Calculations on PaNaKBr$_6$ [P$\bar{3}$1c] with r2SCAN+rVV10 yield an atomic volume of 35.9 A^3/atom.
With DFT-r2SCAN, we obtain for Ni$_6$MnSb [P$\bar{6}$m2] a m(Mn) of 3.79 μ_B.
Calculations on BiSbTeO$_6$ [P$\bar{3}$1c] with r2SCAN + spin-orbit coupling yield a valence-band spin-splitting energy of 0.00 meV, a coefficient α of the SOC-induced valence-band spin splitting of 0.00 eV Å, a conduction band spin-splitting energy of 0.00 meV and a spin-splitting strength α in the conduction band of 0.00 eV Å.
With DFT-r2SCAN, we obtain for PbAgSF [P4/nmm] an E$_{hull}$ of 14 meV atom⁻¹, an energy of cohesion of 3.54 eV/atom, a mass density of 8.00 g/cm³ and a DFT+SOC formation energy of -1.074 eV/atom.
Calculations on ZnNa$_2$Cl$_2$F$_2$ [C2/m] with r2SCAN shifted to the HSE06 gap yield a long-wavelength index of refraction of 1.60, an ε$_∞$ of 2.56, a real refractive index (589 nm) of 1.62, a long-wavelength Δn of 0.069, an optical birefringence at 589 nm of 0.075 and an Abbe coefficient of 51.
With r2SCAN+rVV10, we obtain for nissonite (Cu$_2$Mg$_2$(PO$_4$)$_2$(OH)$_2$·5H$_2$O) a net spin moment of 0.00 Bohr magnetons per atom.
With DFT-r2SCAN, we obtain for Na$_2$Y$_3$Te$_4$O$_{12}$Cl$_3$ [C2/c] a formation energy per atom of -2.23 eV/atom.
With DFT-r2SCAN, we obtain for Al$_6$MgSc$_5$ [Immm] a mean atoms-in-molecules (AIM) basin volume for Sc of 12.6 Å3, a mean atoms-in-molecules (AIM) basin volume for Mg of 6.4 Å3 and a mean atoms-in-molecules (AIM) basin volume for Al of 26.5 Å3.
With DFT-r2SCAN, we obtain for Pt$_5$VGe [P4/mmm] an electronic density of states N(E$_F$) with SO coupling of 0.28 per eV per atom.
With DFT-r2SCAN, we obtain for CrN2 [P63/mmc] a ratio of bulk to shear moduli (K/G) of 1.38, a longitudinal sound velocity of 10.9 km s⁻¹, a shear wave velocity of 6.63 km s⁻¹, a mean acoustic wave velocity of 7.32 km s⁻¹, a Debye temperature T$_D$ of 1100 K and a minimum phonon thermal conductivity of 3.4 W/mK.
Calculations on Rb2HgFeBr6 [C2/m] with r2SCAN+U+rVV10 yield an atomic volume of 30.9 A^3/atom.
With r2SCAN+rVV10, we obtain for C5H9EuN2O8 [C2221] a rate of change of the band gap with pressure of 38.1 meV/GPa, a calculated ∂E$_g$/∂(ln V) of -1.34 eV, a calculated hydrostatic deformation potential of the lowest direct gap (dE/d ln V) of -1.34 eV, a d ln μ/d ln V of the magnetic moment μ of 0.12 and a bulk modulus of 35.2 GPa.
Calculations on UMgBa$_2$S$_6$ [P2$_1$/c] with r2SCAN+rVV10 yield a mean net atomic charge of Ba from Bader analysis of 1.53 e, a mean net atomic charge of Mg from Bader analysis of 1.70 e, a mean net atomic charge of U from Bader analysis of 2.18 e and a mean net atomic charge of S from Bader analysis of -1.16 e.
With DFT-r2SCAN, we obtain for Mg4Pd4Pt5 [I4/m] an atomic volume of 15.3 A^3/atom.
With DFT-r2SCAN, we obtain for InPt$_4$MgSc$_2$ [P4/mmm] an indium 5p occupation number per atom of 2.4 and a centroid of the occupied In 5p PDOS (E$_F$ = 0) of -3.93 eV.
With DFT-r2SCAN, we obtain for Pd2AgGa2 [P4/mbm] a gallium 4p occupation number per atom of 2.3 and a centroid of the occupied Ga 4p PDOS (E$_F$ = 0) of -3.84 eV.